According to r2SCAN+rVV10, SiN:H glass (44.3 at.% Si, 49.5 at.% N and 6.2 at.% H, 2.8 g/cc) (remark: a learned potential made the glass) has a harmonic specific heat at 500 K of 0.987 kJ/(kg K) and a harmonic specific heat at 600 K of 1.06 kJ/(kg K).

According to r2SCAN+rVV10, indium-silicon-selenium glass (19 at.% In, 17 at.% Si and 64 at.% Se) (remark: a learned potential made the glass) has a harmonic specific heat at 500 K of 0.314 kJ/(kg K) and a harmonic specific heat at 600 K of 0.317 kJ/(kg K).

According to r2SCAN+rVV10, amorphous Y81Al19 oxide (remark: a learned potential made the glass) has a harmonic specific heat at 100 K of 0.197 kJ/(kg K), a harmonic specific heat at 150 K of 0.304 kJ/(kg K), a harmonic specific heat at 200 K of 0.383 kJ/(kg K), a harmonic specific heat at 250 K of 0.440 kJ/(kg K), a harmonic specific heat at 300 K of 0.480 kJ/(kg K) and a harmonic specific heat at 400 K of 0.530 kJ/(kg K).

At the r2SCAN meta-GGA level, non-crystalline nickel-zirconium (63 at.% Ni and 37 at.% Zr) (remark: a learned potential made the glass) shows a harmonic specific heat at 100 K of 0.228 kJ/(kg K), a harmonic specific heat at 150 K of 0.285 kJ/(kg K), a harmonic specific heat at 200 K of 0.312 kJ/(kg K), a harmonic specific heat at 250 K of 0.325 kJ/(kg K), a harmonic specific heat at 300 K of 0.333 kJ/(kg K) and a harmonic specific heat at 400 K of 0.342 kJ/(kg K).

At the r2SCAN+rVV10 level, Si:H glass (66 at.% Si and 34 at.% H, 2.218 g/cc) (remark: a learned potential made the glass) shows a harmonic specific heat at 500 K of 1.04 kJ/(kg K) and a harmonic specific heat at 600 K of 1.09 kJ/(kg K).

According to r2SCAN meta-GGA, amorphous Co71B23Ta6 (remark: a learned potential made the glass) has a harmonic specific heat at 100 K of 0.198 kJ/(kg K), a harmonic specific heat at 150 K of 0.280 kJ/(kg K), a harmonic specific heat at 200 K of 0.330 kJ/(kg K), a harmonic specific heat at 250 K of 0.363 kJ/(kg K), a harmonic specific heat at 300 K of 0.385 kJ/(kg K) and a harmonic specific heat at 400 K of 0.410 kJ/(kg K).

At the r2SCAN+rVV10 level, germanium-silicon-selenium glass (25 at.% Ge, 32 at.% Si and 43 at.% Se) (remark: a learned potential made the glass) shows a harmonic specific heat at 100 K of 0.228 kJ/(kg K), a harmonic specific heat at 150 K of 0.290 kJ/(kg K), a harmonic specific heat at 200 K of 0.328 kJ/(kg K), a harmonic specific heat at 250 K of 0.351 kJ/(kg K), a harmonic specific heat at 300 K of 0.366 kJ/(kg K) and a harmonic specific heat at 400 K of 0.383 kJ/(kg K).

According to r2SCAN+rVV10, amorphous Si76B24 oxynitride with 30% N (remark: a learned potential made the glass) has a harmonic specific heat at 500 K of 1.01 kJ/(kg K) and a harmonic specific heat at 600 K of 1.09 kJ/(kg K).

According to r2SCAN+rVV10, Nb22.1La9O68.8 glass (remark: a learned potential made the glass) has a harmonic specific heat at 500 K of 0.503 kJ/(kg K) and a harmonic specific heat at 600 K of 0.520 kJ/(kg K).

According to r2SCAN+rVV10, germanium-antimony-tellurium glass (13 at.% Ge, 14 at.% Sb and 73 at.% Te) (remark: a learned potential made the glass) has a harmonic specific heat at 100 K of 0.174 kJ/(kg K), a harmonic specific heat at 150 K of 0.191 kJ/(kg K), a harmonic specific heat at 200 K of 0.198 kJ/(kg K), a harmonic specific heat at 250 K of 0.202 kJ/(kg K), a harmonic specific heat at 300 K of 0.204 kJ/(kg K) and a harmonic specific heat at 400 K of 0.206 kJ/(kg K).

According to r2SCAN+rVV10, germanium-antimony-selenium glass (38 at.% Ge, 29 at.% Sb and 33 at.% Se) (remark: a learned potential made the glass) has a harmonic specific heat at 500 K of 0.276 kJ/(kg K) and a harmonic specific heat at 600 K of 0.277 kJ/(kg K).

At the r2SCAN+rVV10 level, amorphous Bi61Zr31Ba8 oxide (remark: a learned potential made the glass; the cells have voids) shows a harmonic specific heat at 100 K of 0.144 kJ/(kg K), a harmonic specific heat at 150 K of 0.196 kJ/(kg K), a harmonic specific heat at 200 K of 0.233 kJ/(kg K), a harmonic specific heat at 250 K of 0.260 kJ/(kg K), a harmonic specific heat at 300 K of 0.278 kJ/(kg K) and a harmonic specific heat at 400 K of 0.301 kJ/(kg K).

According to r2SCAN+rVV10, amorphous Si73Y11Al10Mg6 oxynitride with 20% N (remark: a learned potential made the glass) has a harmonic specific heat at 500 K of 0.880 kJ/(kg K) and a harmonic specific heat at 600 K of 0.935 kJ/(kg K).

According to r2SCAN+rVV10, amorphous Si56H29N15 at 2.368 g/cm³ (remark: a learned potential made the glass) has a harmonic specific heat at 100 K of 0.278 kJ/(kg K), a harmonic specific heat at 150 K of 0.446 kJ/(kg K), a harmonic specific heat at 200 K of 0.591 kJ/(kg K), a harmonic specific heat at 250 K of 0.712 kJ/(kg K), a harmonic specific heat at 300 K of 0.809 kJ/(kg K) and a harmonic specific heat at 400 K of 0.948 kJ/(kg K).

At the r2SCAN+rVV10 level, amorphous Al41Si35Ba24 oxide (remark: a learned potential made the glass) shows a harmonic specific heat at 500 K of 0.673 kJ/(kg K) and a harmonic specific heat at 600 K of 0.708 kJ/(kg K).

At the r2SCAN+rVV10 level, amorphous Hf52Al31Si17 oxide (remark: a learned potential made the glass) shows a harmonic specific heat at 100 K of 0.137 kJ/(kg K), a harmonic specific heat at 150 K of 0.213 kJ/(kg K), a harmonic specific heat at 200 K of 0.276 kJ/(kg K), a harmonic specific heat at 250 K of 0.326 kJ/(kg K), a harmonic specific heat at 300 K of 0.364 kJ/(kg K) and a harmonic specific heat at 400 K of 0.417 kJ/(kg K).

At the r2SCAN+rVV10 level, antimony-tellurium-sulfur glass (16 at.% Sb, 57 at.% Te and 27 at.% S) (remark: a learned potential made the glass) shows a harmonic specific heat at 100 K of 0.187 kJ/(kg K), a harmonic specific heat at 150 K of 0.214 kJ/(kg K), a harmonic specific heat at 200 K of 0.226 kJ/(kg K), a harmonic specific heat at 250 K of 0.233 kJ/(kg K), a harmonic specific heat at 300 K of 0.237 kJ/(kg K) and a harmonic specific heat at 400 K of 0.241 kJ/(kg K).

At the r2SCAN+rVV10 level, germanium-arsenic-tellurium glass (34 at.% Ge, 32 at.% As and 34 at.% Te) (remark: a learned potential made the glass) shows a harmonic specific heat at 500 K of 0.267 kJ/(kg K) and a harmonic specific heat at 600 K of 0.268 kJ/(kg K).

At the r2SCAN+rVV10 level, amorphous Ga2O3-In2O3-ZnO (molar ratio 45:21.7:33.3) (remark: a learned potential made the glass) shows a harmonic specific heat at 500 K of 0.522 kJ/(kg K) and a harmonic specific heat at 600 K of 0.538 kJ/(kg K).

At the r2SCAN+rVV10 level, amorphous Sb17Ge15Te47S21 (remark: a learned potential made the glass) shows a harmonic specific heat at 500 K of 0.249 kJ/(kg K) and a harmonic specific heat at 600 K of 0.251 kJ/(kg K).

At the r2SCAN+rVV10 level, antimony-tellurium glass (31 at.% Sb and 69 at.% Te) (remark: a learned potential made the glass) shows a harmonic specific heat at 500 K of 0.197 kJ/(kg K) and a harmonic specific heat at 600 K of 0.197 kJ/(kg K).

At the r2SCAN+rVV10 level, Si22.3La6.2Ti3.8Zr2.1O65.6 glass (remark: a learned potential made the glass) shows a harmonic specific heat at 100 K of 0.224 kJ/(kg K), a harmonic specific heat at 150 K of 0.336 kJ/(kg K), a harmonic specific heat at 200 K of 0.427 kJ/(kg K), a harmonic specific heat at 250 K of 0.501 kJ/(kg K), a harmonic specific heat at 300 K of 0.561 kJ/(kg K) and a harmonic specific heat at 400 K of 0.649 kJ/(kg K).

According to r2SCAN meta-GGA, tantalum-nitrogen glass (66 at.% Ta and 34 at.% N) (remark: a learned potential made the glass; some cells are partly ordered) has a harmonic specific heat at 500 K of 0.187 kJ/(kg K) and a harmonic specific heat at 600 K of 0.191 kJ/(kg K).

At the r2SCAN+rVV10 level, Hf24.7Al12.2O54.3N8.8 glass (remark: a learned potential made the glass) shows a harmonic specific heat at 100 K of 0.123 kJ/(kg K), a harmonic specific heat at 150 K of 0.188 kJ/(kg K), a harmonic specific heat at 200 K of 0.241 kJ/(kg K), a harmonic specific heat at 250 K of 0.283 kJ/(kg K), a harmonic specific heat at 300 K of 0.315 kJ/(kg K) and a harmonic specific heat at 400 K of 0.357 kJ/(kg K).

At the r2SCAN+rVV10 level, germanium-arsenic-tellurium-sulfur glass (15 at.% Ge, 29 at.% As, 10 at.% Te and 46 at.% S) (remark: a learned potential made the glass) shows a harmonic specific heat at 100 K of 0.241 kJ/(kg K), a harmonic specific heat at 150 K of 0.304 kJ/(kg K), a harmonic specific heat at 200 K of 0.342 kJ/(kg K), a harmonic specific heat at 250 K of 0.364 kJ/(kg K), a harmonic specific heat at 300 K of 0.378 kJ/(kg K) and a harmonic specific heat at 400 K of 0.393 kJ/(kg K).

At the r2SCAN+rVV10 level, Zn24.2Ga10.3In10.3O55.2 glass (remark: a learned potential made the glass) shows a harmonic specific heat at 100 K of 0.211 kJ/(kg K), a harmonic specific heat at 150 K of 0.299 kJ/(kg K), a harmonic specific heat at 200 K of 0.367 kJ/(kg K), a harmonic specific heat at 250 K of 0.415 kJ/(kg K), a harmonic specific heat at 300 K of 0.451 kJ/(kg K) and a harmonic specific heat at 400 K of 0.494 kJ/(kg K).

At the r2SCAN+rVV10 level, arsenic-sulfur glass (39 at.% As and 61 at.% S) (remark: a learned potential made the glass) shows a harmonic specific heat at 500 K of 0.492 kJ/(kg K) and a harmonic specific heat at 600 K of 0.498 kJ/(kg K).

At the r2SCAN+rVV10 level, Ta13.1Ti8.4Zr6.5Hf3.1O68.8 glass (remark: a learned potential made the glass) shows a harmonic specific heat at 100 K of 0.147 kJ/(kg K), a harmonic specific heat at 150 K of 0.224 kJ/(kg K), a harmonic specific heat at 200 K of 0.285 kJ/(kg K), a harmonic specific heat at 250 K of 0.331 kJ/(kg K), a harmonic specific heat at 300 K of 0.366 kJ/(kg K) and a harmonic specific heat at 400 K of 0.411 kJ/(kg K).

According to r2SCAN+rVV10, Nb16.2Ti14.4O69.4 glass (remark: a learned potential made the glass) has a harmonic specific heat at 500 K of 0.662 kJ/(kg K) and a harmonic specific heat at 600 K of 0.687 kJ/(kg K).

At the r2SCAN+rVV10 level, SiB0.085N0.61 glass (2.596 g/cc) (remark: a learned potential made the glass) shows a harmonic specific heat at 500 K of 0.925 kJ/(kg K) and a harmonic specific heat at 600 K of 0.976 kJ/(kg K).

According to r2SCAN+rVV10, germanium-antimony-selenium glass (29 at.% Ge, 38 at.% Sb and 33 at.% Se) (remark: a learned potential made the glass) has a harmonic specific heat at 100 K of 0.197 kJ/(kg K), a harmonic specific heat at 150 K of 0.230 kJ/(kg K), a harmonic specific heat at 200 K of 0.244 kJ/(kg K), a harmonic specific heat at 250 K of 0.252 kJ/(kg K), a harmonic specific heat at 300 K of 0.256 kJ/(kg K) and a harmonic specific heat at 400 K of 0.261 kJ/(kg K).

At the r2SCAN+rVV10 level, Hf20La7.3Si7.3O65.5 glass (remark: a learned potential made the glass) shows a harmonic specific heat at 100 K of 0.136 kJ/(kg K), a harmonic specific heat at 150 K of 0.199 kJ/(kg K), a harmonic specific heat at 200 K of 0.249 kJ/(kg K), a harmonic specific heat at 250 K of 0.286 kJ/(kg K), a harmonic specific heat at 300 K of 0.314 kJ/(kg K) and a harmonic specific heat at 400 K of 0.352 kJ/(kg K).